DFT results

We ran r²SCAN+rVV10 on an adatom of H on free-standing monolayer WS2 (2H) under 2% biaxial tension (remark: such values missed their lab check) and found that its transition level above valence band (0/-1) is 1.69 eV, its transition level below conduction band (0/-1) is -0.22 eV and its transition level relative to the vacuum level (0/-1) is -4.12 eV.
We ran HSE06 on Cl replacing As in cubic gallium arsenide (remark: spin-orbit coupling matters here, and is left out) and found that its transition level above valence band (+2/0) is 1.10 eV and its transition level below conduction band (+2/0) is 0.25 eV.
We ran rev-vdW-DF2 on manganese atom replacing tungsten in a free-standing 2H-WSe2 monolayer (remark: its spin or shape changed in this method; such values missed their lab check) and found that its transition level above valence band (+1/0) is 0.43 eV, its transition level below conduction band (+1/0) is 1.17 eV, its transition level relative to the vacuum level (+1/0) is -4.88 eV, its transition level above valence band (0/-1) is 1.30 eV, its transition level below conduction band (0/-1) is 0.30 eV and its transition level relative to the vacuum level (0/-1) is -4.02 eV.
When one N atom replacing one O atom in a-InGaZnO4 at a reduced density of 5.53 g/cm³ (O site originally coordinated by Ga (1.90 Å) and three In (2.25, 2.25 and 2.32 Å)) is calculated with HSE06 (remark: a learned potential made the glass; not checked against measurements, and a related check on crystals missed; one site in one model), the transition level above valence band (+1/-1) is 1.76 eV.
When a substitutional O atom neighboring a substitutional O atom in cubic carbon (Fd-3m, cubic) (energetically preferred configuration in each charge state) is calculated with HSE06 (remark: the spin is unsure), the transition level above valence band (+1/0) is 2.20 eV, the pressure coefficient of the transition level's height above the valence band (+1/0) is 11 meV/GPa and the pressure coefficient of the transition level's depth below the conduction band (+1/0) is -6 meV/GPa.
When Ru replacing Ti in rhombohedral PZT 50/50 (R3m, rhombohedral) is calculated with HSE06 (remark: less sure for a partly filled d or f shell; a charge may not be stable; the carriers may be the host's own; the host's gap is unsure), the transition level above valence band (-2/-4) is 3.86 eV and the transition level below conduction band (-2/-4) is 0.07 eV.
We ran DD-r²SCAN on C on Si's site next to interstitial H in β-Si3N4 (P63/m) (net spin 0 μB at charge +1 and 1 μB at charge 0) (remark: one charge is never the lowest (negative U)) and found that its transition level above valence band (+1/0) is 3.38 eV and its transition level below conduction band (+1/0) is 3.57 eV.
When Ni replacing Al in wurtzite aluminum nitride (energetically preferred configuration in each charge state) is calculated with DD-r²SCAN (remark: not checked against measurements), the transition level above valence band (0/-1) is 2.57 eV, the pressure coefficient of the transition level's height above the valence band (0/-1) is 17 meV/GPa and the pressure coefficient of the transition level's depth below the conduction band (0/-1) is 27 meV/GPa.
When intralayer Te interstitial in free-standing monolayer 2H-WTe2 is calculated with dielectric-dependent range-separated hybrid r²SCAN (remark: the defect holds the carrier little better than the perfect sheet does; an unsure charge correction; such values missed their lab check), the transition level above valence band (-1/-2) is 2.05 eV, the transition level below conduction band (-1/-2) is -0.15 eV and the transition level relative to the vacuum level (-1/-2) is -3.15 eV.
We ran HSE06 on interstitial F next to interstitial H in monoclinic HfO2 (P21/c) (net spin 1 μB at charge +1 and 0 μB at charge 0) and found that its transition level above valence band (+1/0) is 0.95 eV and its transition level below conduction band (+1/0) is 4.77 eV.
We ran HSE06 + a hydrogenic model with r²SCAN's band mass on Zr on Ga's site in α-Ga2O3 (R-3c) (remark: less sure for a partly filled d or f shell; the host's gap may be too narrow; this method missed its lab check) and found that its transition level above valence band (+1/0) is 4.62 eV and its transition level below conduction band (+1/0) is 0.02 eV.
When Hg replacing Al in alpha-aluminum oxide (R-3c, rhombohedral) (energetically preferred configuration in each charge state) is calculated with DD-r²SCAN (remark: not checked against measurements), the transition level above valence band (+1/0) is 2.51 eV, the pressure coefficient of the transition level's height above the valence band (+1/0) is 6 meV/GPa and the pressure coefficient of the transition level's depth below the conduction band (+1/0) is 44 meV/GPa.
When As replacing S in wurtzite cadmium sulphide (P6_3mc, hexagonal) is calculated with r²SCAN+rVV10 with HSE06 band edges + a polaron self-interaction correction (remark: may be too deep; this method missed its lab check), the transition level above valence band (0/-1) is 1.09 eV and the transition level below conduction band (0/-1) is 1.14 eV. Experimentally, CdS (P63mc) has a defect level above the valence band of 1000 meV (for As, acceptor, anion site) and a defect level above the valence band of 750 meV, or 0.75 eV (for As, acceptor).
We ran r²SCAN with HSE06 band edges on a B interstitial in alpha-quartz silica (remark: a lower state may be missing; the host's gap may be too narrow) and found that its transition level above valence band (+1/-1) is 4.82 eV, its transition level below conduction band (+1/-1) is 2.98 eV, its transition level above valence band (-1/-2) is 7.37 eV and its transition level below conduction band (-1/-2) is 0.42 eV.
When Ca replacing In in ZB indium arsenide is calculated with r²SCAN+rVV10 with HSE06 band edges (remark: spin-orbit coupling matters here, and is left out; may be too deep; only probably shallow; this method missed its lab check), the transition level above valence band (0/-1) is 0.05 eV and the transition level below conduction band (0/-1) is 0.38 eV.
We ran DD-r²SCAN on a C monovacancy in 4H-silicon carbide (P6_3mc, hexagonal) (C(k) site, total magnetization 0 μ_B (q = +2) and 1 μ_B (q = +1)) and found that its transition level above valence band (+2/+1) is 1.76 eV and its transition level below conduction band (+2/+1) is 1.74 eV.